Relaxed structures from a DFT study of C on N's site at the threading mixed (a+c) dislocation in AlN (P63mc)

They can include metastable forms and reference structures, such as a clean host or a free molecule. Learned potentials proposed many of the starting structures, and made any amorphous part.

The defect in the dipole's cell (Al336CN335, charge -1), relaxed in r2SCAN:
672
Lattice="18.421 -18.8895 1.8583 18.7425 18.8895 -2.6399 0 0 9.9566" pbc="T T T"
N 22.891 11.66 -1.551
N 16.711 11.742 -1.478
Al 27.49 7.237 -1.407
N 19.83 11.7 -1.433
N 15.304 14.505 -1.379
Al 25.938 9.856 -1.27
N 18.46 14.423 -1.259
N 21.549 14.379 -1.288
Al 24.434 7.213 -1.081
Al 13.504 9.945 -1.145
Al 26.067 4.585 -1.044
Al 15.114 7.205 -0.995
Al 22.873 9.876 -1.003
Al 24.458 12.522 -1.023
N 20.375 17.099 -0.986
N 17.288 17.156 -0.987
Al 18.26 7.216 -0.884
Al 21.367 7.205 -0.911
Al 16.655 9.924 -0.943
Al 19.785 9.899 -0.895
Al 15.14 12.662 -0.943
Al 27.881 2.039 -0.774
Al 16.837 4.515 -0.793
Al 19.959 4.52 -0.766
Al 23.036 4.524 -0.84
Al 18.295 12.605 -0.803
Al 21.401 12.572 -0.829
Al 34.474 0.98 -0.664
Al 31.391 1.263 -0.7
Al 24.842 1.857 -0.672
Al 18.683 1.819 -0.572
Al 21.77 1.82 -0.597
Al 16.935 15.333 -0.619
Al 20.055 15.285 -0.587
Al 29.563 -0.465 -0.529
Al 23.592 -0.88 -0.376
Al 26.649 -0.785 -0.38
N 31.874 4.679 -0.302
Al 18.882 18.008 -0.289
Al 25.46 -3.565 -0.094
Al 9.436 0.45 -0.071
Al 33.413 3.706 -0.102
N 30.458 -4.276 0.027
Al 28.655 -3.449 0.042
N 7.094 4.412 -0.012
Al 6.544 0.774 0.053
Al 3.483 0.864 0.056
Al 27.193 -6.244 0.201
Al 13.181 -3.684 0.24
N 28.992 4.638 0.333
N 8.839 7.099 0.312
Al 5.427 3.535 0.388
N 10.377 4.268 0.488
N 27.444 7.25 0.473
N 10.412 9.916 0.468
Al 30.376 -6.123 0.552
N 8.717 -4.668 0.633
Al 8.619 3.433 0.605
N 25.9 9.882 0.614
Al 11.77 -6.375 0.712
Al 30.56 3.84 0.73
Al 7.198 6.208 0.707
N 11.969 7.115 0.661
N 7.172 -7.275 0.79
N 26.053 4.564 0.836
N 24.414 7.215 0.806
N 13.525 9.942 0.771
N 32.618 -1.579 0.87
Al 29.024 6.394 0.889
N 15.129 7.19 0.917
N 22.85 9.891 0.889
N 24.411 12.56 0.864
Al 10.259 -9.022 0.978
Al 10.272 -3.88 1.002
Al 32.19 -3.423 1.044
N 13.679 4.409 0.97
N 18.27 7.209 1.02
N 21.365 7.203 0.985
Al 27.474 9.005 1.042
N 16.665 9.926 0.964
N 19.779 9.907 1.004
N 15.155 12.674 0.967
N 27.928 1.961 1.11
N 16.856 4.494 1.115
N 19.975 4.507 1.135
N 23.044 4.511 1.053
Al 10.366 6.127 1.051
N 18.285 12.622 1.099
N 21.371 12.598 1.067
Al 8.744 -6.417 1.203
N 5.816 -4.575 1.163
N 34.484 1.035 1.244
N 31.406 1.423 1.197
N 24.866 1.83 1.228
Al 11.941 8.977 1.205
N 29.552 -0.513 1.343
N 12.5 1.609 1.334
N 15.607 1.761 1.321
N 18.703 1.8 1.33
N 21.789 1.804 1.304
Al 25.984 6.349 1.309
N 20.011 15.319 1.314
N 16.905 15.36 1.287
Al 27.625 3.749 1.391
Al 13.558 6.259 1.424
Al 24.408 8.987 1.37
Al 13.516 11.788 1.365
N 7.788 -1.971 1.498
N 20.527 -0.908 1.541
N 23.605 -0.897 1.524
N 26.658 -0.825 1.514
Al 12.161 3.439 1.547
Al 22.929 6.308 1.545
Al 15.077 9.025 1.463
Al 22.907 11.654 1.537
N 4.715 -1.837 1.599
N 11.318 -1.335 1.636
N 14.353 -0.997 1.641
N 17.441 -0.92 1.576
Al 34.238 -0.805 1.58
Al 24.617 3.635 1.643
Al 16.715 6.315 1.601
Al 19.839 6.313 1.637
Al 18.22 9.016 1.582
Al 21.331 8.992 1.553
Al 16.687 11.732 1.591
Al 19.823 11.69 1.646
N 18.842 18.049 1.609
N 22.321 -14.39 1.711
N 19.204 -14.34 1.723
Al 7.378 -3.752 1.727
N 22.348 -3.618 1.744
Al 31.312 -0.506 1.726
Al 15.323 3.582 1.723
Al 15.244 14.467 1.675
N 19.248 -3.615 1.764
N 25.475 -3.585 1.813
N 9.411 0.481 1.793
Al 18.453 3.613 1.781
Al 21.551 3.612 1.757
N 33.391 3.79 1.769
Al 18.429 14.396 1.813
Al 21.532 14.357 1.794
Al 18.824 -17.983 1.933
N 16.154 -14.267 1.879
N 20.934 -11.687 1.876
N 24.081 -11.738 1.937
N 22.553 -9.02 1.944
N 20.944 -6.317 1.886
N 24.071 -6.32 1.928
N 16.178 -3.635 1.872
N 6.553 0.814 1.943
Al 23.376 0.918 1.943
Al 26.47 1 1.883
Al 29.558 1.369 1.9
N 17.838 -11.643 1.974
N 19.434 -8.991 1.965
N 17.847 -6.308 1.969
Al 4.383 -3.647 1.975
N 28.67 -3.468 1.971
Al 14.128 0.833 2.016
N 3.503 0.894 1.955
Al 17.2 0.897 1.998
Al 20.286 0.906 1.981
Al 33.028 2.009 2.015
N 16.347 -8.978 2.136
N 25.698 -9.029 2.069
N 27.224 -6.266 2.108
N 13.155 -3.76 2.107
Al 17.263 17.118 2.087
Al 20.346 17.071 2.089
Al 20.727 -15.3 2.21
N 14.771 -11.606 2.249
N 14.782 -6.341 2.191
Al 19.024 -1.803 2.217
Al 22.11 -1.8 2.193
Al 25.201 -1.76 2.207
Al 28.293 -1.633 2.18
Al 11.171 0.521 2.18
Al 17.659 -15.261 2.287
Al 15.951 -1.825 2.29
Al 9.482 -1.487 2.334
Al 6.333 -1.022 2.277
Al 3.227 -0.928 2.327
N 5.449 3.569 2.295
Al 22.475 -12.618 2.427
Al 20.824 -4.506 2.387
Al 23.947 -4.493 2.414
Al 12.9 -1.97 2.4
Al 19.375 -12.582 2.451
Al 20.988 -9.902 2.518
N 13.271 -8.973 2.452
Al 19.412 -7.198 2.532
Al 22.516 -7.208 2.505
N 30.411 -6.148 2.468
Al 17.747 -4.506 2.461
Al 27.134 -4.402 2.541
N 8.63 3.432 2.494
N 30.421 3.725 2.504
Al 16.32 -12.536 2.641
Al 17.905 -9.878 2.623
Al 24.111 -9.928 2.565
Al 25.659 -7.189 2.615
N 11.719 -6.344 2.591
Al 8.185 1.591 2.65
N 7.226 6.224 2.616
N 11.73 -11.597 2.67
Al 16.35 -7.202 2.698
Al 14.723 -4.552 2.659
Al 5.102 1.74 2.653
Al 2.015 1.798 2.651
Al 27.252 -9.942 2.761
N 10.146 -3.664 2.773
Al 31.961 4.614 2.809
N 28.961 6.367 2.77
Al 14.844 -9.856 2.883
N 10.209 -8.996 2.859
Al 28.806 -7.113 2.874
N 32.175 -3.416 2.934
N 27.426 8.984 2.925
Al 13.297 -12.488 3.04
Al 13.3 -7.21 3.015
Al 30.43 -4.295 3.035
N 10.421 6.124 2.974
N 8.69 -6.363 3.082
Al 11.706 -4.556 3.107
Al 7.098 4.375 3.05
N 11.977 8.96 3.121
N 25.929 6.32 3.195
Al 11.792 -9.857 3.268
N 27.524 3.683 3.255
N 13.587 6.241 3.335
N 24.371 8.972 3.259
N 13.555 11.784 3.279
N 12.144 3.447 3.439
N 22.889 6.285 3.44
Al 8.811 7.093 3.372
N 15.099 9.016 3.373
N 21.313 8.986 3.449
N 22.891 11.66 3.427
Al 10.265 -7.25 3.453
N 34.211 -0.765 3.475
N 24.551 3.598 3.535
Al 29.097 4.619 3.45
N 16.713 6.299 3.506
N 19.816 6.296 3.537
N 18.221 9.013 3.485
Al 10.387 9.922 3.534
N 16.707 11.746 3.499
N 19.828 11.701 3.545
N 7.281 -3.668 3.593
N 31.293 -0.507 3.597
N 15.302 3.56 3.63
Al 10.426 4.3 3.575
Al 27.491 7.236 3.571
N 15.287 14.514 3.595
N 18.419 3.588 3.685
N 21.503 3.582 3.656
Al 11.952 7.131 3.722
Al 25.938 9.856 3.708
N 18.456 14.424 3.718
N 21.548 14.379 3.69
N 18.842 -17.949 3.835
Al 8.834 -4.627 3.751
N 23.325 0.881 3.845
N 26.422 0.96 3.783
N 29.523 1.339 3.785
Al 13.504 9.947 3.834
Al 7.219 -7.259 3.888
N 4.319 -3.602 3.867
Al 32.611 -1.657 3.947
N 14.101 0.798 3.912
N 17.164 0.863 3.897
N 20.241 0.873 3.882
N 33.02 2.057 3.893
Al 26.068 4.584 3.934
Al 24.434 7.212 3.897
Al 13.658 4.454 4.031
Al 15.114 7.206 3.983
Al 16.654 9.926 4.034
Al 22.873 9.876 3.975
Al 24.458 12.522 3.955
Al 15.134 12.666 4.034
N 20.373 17.099 3.992
N 17.283 17.158 3.991
N 20.745 -15.272 4.112
N 18.981 -1.836 4.116
N 22.069 -1.833 4.094
N 25.166 -1.799 4.107
N 28.256 -1.677 4.069
N 11.153 0.551 4.056
Al 23.037 4.522 4.138
Al 18.26 7.217 4.094
Al 21.367 7.205 4.067
Al 19.784 9.899 4.083
Al 21.4 12.573 4.149
N 17.666 -15.227 4.183
N 15.909 -1.863 4.186
N 9.425 -1.384 4.237
N 6.278 -0.969 4.179
N 3.176 -0.882 4.228
Al 27.884 2.037 4.206
Al 16.837 4.515 4.185
Al 19.96 4.52 4.212
Al 18.293 12.605 4.175
N 19.374 -12.562 4.348
N 22.487 -12.596 4.33
Al 5.828 -4.599 4.26
N 20.792 -4.528 4.287
N 23.926 -4.52 4.319
N 12.881 -2.024 4.279
Al 34.471 0.98 4.313
Al 31.387 1.262 4.28
Al 24.845 1.852 4.308
N 20.981 -9.895 4.418
N 19.386 -7.207 4.429
N 22.504 -7.219 4.409
N 17.703 -4.533 4.355
Al 29.56 -0.479 4.44
Al 12.502 1.675 4.404
Al 15.592 1.792 4.395
Al 18.684 1.819 4.406
Al 21.771 1.819 4.382
Al 16.932 15.336 4.358
Al 20.054 15.285 4.391
N 16.306 -12.51 4.527
N 17.884 -9.87 4.515
N 24.119 -9.926 4.472
N 25.663 -7.208 4.527
N 14.661 -4.586 4.544
N 27.127 -4.446 4.456
N 8.135 1.651 4.541
Al 17.354 -17.041 4.56
N 16.307 -7.214 4.587
Al 7.736 -2.046 4.596
Al 20.512 -0.891 4.618
Al 23.597 -0.881 4.607
Al 26.671 -0.807 4.593
N 1.974 1.841 4.551
N 5.062 1.785 4.553
N 27.279 -9.956 4.678
Al 4.684 -1.87 4.677
Al 11.289 -1.215 4.731
Al 14.341 -0.954 4.717
Al 17.428 -0.896 4.654
N 31.874 4.678 4.676
Al 18.881 18.008 4.689
Al 19.241 -14.374 4.805
Al 22.341 -14.419 4.785
N 14.806 -9.858 4.769
N 28.841 -7.136 4.794
Al 19.24 -3.597 4.842
Al 22.338 -3.601 4.819
N 13.257 -12.493 4.918
N 13.244 -7.235 4.899
N 30.442 -4.306 4.912
Al 25.478 -3.568 4.88
Al 9.436 0.45 4.908
Al 33.412 3.705 4.876
Al 16.211 -14.309 4.972
Al 20.949 -11.699 4.954
Al 24.077 -11.747 5.005
Al 19.447 -8.988 5.046
Al 22.55 -9.015 5.018
Al 20.941 -6.303 4.963
Al 24.059 -6.303 5.001
N 11.622 -4.634 4.976
Al 16.179 -3.609 4.956
Al 6.544 0.774 5.031
Al 3.483 0.864 5.034
N 7.094 4.412 4.966
Al 17.873 -11.659 5.06
N 11.745 -9.875 5.15
Al 25.682 -9.021 5.136
Al 17.855 -6.295 5.052
Al 28.687 -3.491 5.149
Al 16.375 -8.977 5.224
Al 27.202 -6.232 5.185
Al 13.181 -3.684 5.218
Al 14.828 -11.628 5.342
N 10.207 -7.278 5.332
Al 14.805 -6.321 5.285
N 28.995 4.637 5.31
N 8.839 7.098 5.29
Al 5.427 3.535 5.366
N 10.415 9.913 5.449
Al 13.315 -8.986 5.547
Al 30.371 -6.114 5.544
N 10.377 4.267 5.467
N 27.444 7.25 5.451
N 8.717 -4.668 5.612
Al 8.619 3.433 5.584
N 11.97 7.113 5.64
N 25.9 9.882 5.593
Al 11.77 -6.375 5.691
Al 30.563 3.836 5.71
Al 7.198 6.208 5.685
Al 11.79 -11.625 5.769
N 7.171 -7.275 5.769
N 26.051 4.567 5.813
N 24.414 7.215 5.784
N 13.533 9.933 5.75
N 24.412 12.56 5.843
N 32.607 -1.577 5.859
N 13.68 4.408 5.949
Al 29.025 6.393 5.867
N 15.131 7.188 5.895
N 16.668 9.924 5.942
N 22.851 9.891 5.867
N 15.168 12.672 5.945
Al 10.259 -9.022 5.957
Al 10.272 -3.88 5.98
N 23.043 4.512 6.031
Al 10.366 6.126 6.029
N 18.271 7.208 5.998
N 21.365 7.203 5.963
Al 27.475 9.005 6.02
N 19.78 9.906 5.982
N 21.373 12.598 6.045
N 5.815 -4.575 6.141
Al 32.19 -3.412 6.064
N 27.923 1.971 6.088
N 16.857 4.493 6.093
N 19.975 4.506 6.113
N 18.289 12.622 6.077
Al 8.744 -6.417 6.181
N 34.483 1.038 6.221
N 31.405 1.44 6.174
N 24.864 1.831 6.206
Al 11.944 8.977 6.182
N 29.533 -0.472 6.31
N 12.5 1.609 6.312
N 15.607 1.76 6.299
N 18.703 1.8 6.308
N 21.79 1.803 6.282
Al 25.984 6.351 6.287
Al 24.409 8.987 6.349
Al 13.53 11.78 6.342
N 20.016 15.319 6.292
N 16.92 15.361 6.264
Al 27.623 3.755 6.369
Al 13.559 6.258 6.402
Al 15.081 9.02 6.441
N 17.316 -16.997 6.458
N 7.788 -1.971 6.476
N 20.527 -0.909 6.519
N 23.609 -0.899 6.505
N 26.666 -0.825 6.484
Al 12.161 3.439 6.525
Al 22.929 6.308 6.523
Al 21.331 8.992 6.531
Al 22.908 11.654 6.516
N 4.715 -1.837 6.578
N 11.318 -1.334 6.614
N 14.353 -0.997 6.619
N 17.442 -0.92 6.555
Al 34.235 -0.801 6.561
Al 24.616 3.636 6.621
Al 16.716 6.314 6.58
Al 19.84 6.312 6.615
Al 18.222 9.014 6.56
Al 16.693 11.729 6.569
Al 19.826 11.689 6.624
N 18.845 18.05 6.588
N 22.32 -14.391 6.689
N 19.204 -14.34 6.701
Al 7.378 -3.753 6.705
N 19.248 -3.615 6.742
N 22.347 -3.62 6.723
Al 31.29 -0.5 6.703
Al 15.324 3.582 6.702
Al 21.552 3.611 6.735
N 33.391 3.793 6.748
Al 15.271 14.462 6.662
N 16.178 -3.635 6.85
N 25.477 -3.599 6.784
N 9.411 0.481 6.771
Al 18.454 3.613 6.759
Al 18.437 14.395 6.792
Al 21.535 14.357 6.772
Al 18.823 -17.983 6.911
N 16.153 -14.268 6.857
N 20.933 -11.688 6.854
N 24.08 -11.74 6.915
N 19.433 -8.991 6.943
N 22.551 -9.022 6.922
N 17.847 -6.308 6.947
N 20.943 -6.318 6.864
N 24.067 -6.326 6.907
N 6.553 0.813 6.921
N 3.502 0.894 6.933
Al 23.377 0.916 6.922
Al 26.471 0.997 6.853
Al 29.555 1.385 6.877
N 17.837 -11.644 6.952
N 25.695 -9.037 7.046
Al 4.383 -3.647 6.953
Al 14.128 0.833 6.994
Al 17.201 0.897 6.976
Al 20.287 0.905 6.959
Al 33.028 2.013 6.994
N 16.346 -8.979 7.114
N 27.212 -6.291 7.093
N 13.155 -3.76 7.085
C 28.79 -3.511 7.089
Al 17.267 17.119 7.065
Al 20.349 17.071 7.067
Al 20.726 -15.3 7.188
N 14.771 -11.606 7.227
N 14.782 -6.341 7.169
Al 19.025 -1.803 7.195
Al 22.112 -1.802 7.17
Al 25.214 -1.77 7.178
Al 28.31 -1.635 7.181
Al 11.171 0.52 7.159
Al 17.658 -15.262 7.265
Al 15.951 -1.825 7.268
Al 9.482 -1.488 7.312
Al 6.333 -1.022 7.255
Al 3.226 -0.928 7.305
N 5.449 3.569 7.273
Al 19.374 -12.583 7.429
Al 22.474 -12.619 7.406
N 13.271 -8.972 7.431
Al 17.747 -4.506 7.44
Al 20.823 -4.506 7.365
Al 23.949 -4.497 7.388
Al 12.9 -1.97 7.378
Al 20.987 -9.903 7.496
Al 24.109 -9.932 7.543
Al 19.411 -7.199 7.511
Al 22.514 -7.21 7.483
N 30.446 -6.163 7.467
N 8.63 3.432 7.472
N 30.419 3.729 7.484
Al 16.319 -12.537 7.619
N 11.73 -11.597 7.648
Al 17.904 -9.879 7.601
Al 25.653 -7.201 7.593
N 11.719 -6.344 7.57
Al 14.723 -4.552 7.638
Al 27.153 -4.422 7.553
Al 8.185 1.59 7.628
Al 5.102 1.74 7.631
Al 2.015 1.798 7.63
N 7.225 6.223 7.594
Al 27.253 -9.942 7.738
Al 16.35 -7.203 7.677
N 28.96 6.368 7.748
N 10.209 -8.996 7.837
Al 28.816 -7.107 7.847
N 10.146 -3.664 7.75
Al 31.96 4.616 7.788
Al 14.844 -9.856 7.861
N 27.426 8.984 7.904
Al 13.297 -12.489 8.018
Al 13.3 -7.21 7.993
N 32.21 -3.419 7.953
Al 7.097 4.375 8.029
N 10.421 6.124 7.952
N 8.691 -6.363 8.06
Al 11.706 -4.556 8.085
Al 30.431 -4.28 8.058
N 11.978 8.96 8.1
Al 11.792 -9.856 8.247
N 27.523 3.686 8.234
N 25.929 6.321 8.174
N 24.371 8.972 8.238
N 13.586 6.241 8.313
N 13.561 11.782 8.26
Al 10.265 -7.25 8.431
N 12.144 3.447 8.418
Al 29.095 4.622 8.429
N 22.888 6.286 8.418
Al 8.81 7.092 8.35
N 15.1 9.015 8.353
N 21.313 8.986 8.427
N 34.217 -0.76 8.452
N 24.549 3.6 8.513
N 16.713 6.298 8.485
N 19.816 6.296 8.515
N 18.222 9.012 8.464
Al 10.387 9.923 8.508
N 7.281 -3.668 8.571
N 31.289 -0.507 8.572
N 15.302 3.56 8.608
N 21.502 3.582 8.634
Al 10.425 4.3 8.553
Al 8.835 -4.627 8.729
N 18.419 3.588 8.663
Al 11.951 7.131 8.7
N 18.841 -17.949 8.813
N 4.321 -3.602 8.845
N 23.323 0.883 8.823
N 26.416 0.968 8.756
N 29.527 1.349 8.769
Al 7.22 -7.259 8.866
Al 32.617 -1.655 8.917
N 14.101 0.798 8.89
N 17.163 0.863 8.875
N 20.24 0.873 8.861
N 33.022 2.058 8.873
N 11.153 0.551 9.034
Al 13.658 4.454 9.01
N 20.744 -15.272 9.09
N 18.98 -1.836 9.094
N 22.066 -1.833 9.072
N 25.161 -1.798 9.082
N 28.232 -1.63 9.096
N 17.666 -15.227 9.161
Al 5.829 -4.599 9.238
N 15.908 -1.864 9.164
N 9.425 -1.384 9.215
N 6.278 -0.969 9.158
N 3.177 -0.882 9.206
N 19.374 -12.562 9.326
N 22.486 -12.597 9.309
N 17.702 -4.533 9.334
N 20.789 -4.529 9.266
N 23.919 -4.52 9.297
N 12.88 -2.024 9.257
N 20.981 -9.895 9.396
N 19.385 -7.207 9.407
N 22.501 -7.219 9.388
Al 12.502 1.675 9.382
Al 15.592 1.792 9.373
Al 17.354 -17.04 9.538
N 16.306 -12.509 9.505
N 17.883 -9.87 9.493
N 24.117 -9.928 9.451
N 25.656 -7.216 9.507
N 14.661 -4.586 9.522
N 27.089 -4.462 9.482
N 8.135 1.651 9.519
N 1.975 1.841 9.53
N 5.062 1.786 9.531
N 16.307 -7.214 9.566
Al 7.736 -2.046 9.574
Al 17.427 -0.896 9.632
Al 20.51 -0.891 9.596
N 27.278 -9.956 9.656
N 14.806 -9.857 9.747
Al 4.685 -1.87 9.655
Al 11.288 -1.214 9.709
Al 14.341 -0.954 9.695
Al 19.241 -14.374 9.783
Al 22.341 -14.419 9.763
N 28.84 -7.132 9.769
Al 19.238 -3.597 9.82
Al 22.333 -3.6 9.796
N 13.256 -12.492 9.896
Al 20.948 -11.699 9.932
N 13.243 -7.234 9.877
Al 20.94 -6.303 9.942
Al 16.178 -3.609 9.935
Al 16.212 -14.308 9.951
Al 17.873 -11.658 10.038
Al 24.076 -11.748 9.984
Al 19.446 -8.988 10.025
Al 22.549 -9.016 9.996
Al 17.855 -6.295 10.031
Al 24.057 -6.303 9.978
N 11.622 -4.634 9.954
N 11.745 -9.874 10.128
Al 25.679 -9.025 10.115
Al 16.375 -8.977 10.203
Al 14.828 -11.627 10.32
N 10.207 -7.278 10.311
Al 14.804 -6.321 10.263
Al 13.315 -8.986 10.525
Al 11.79 -11.625 10.747
N 17.317 -16.996 11.436
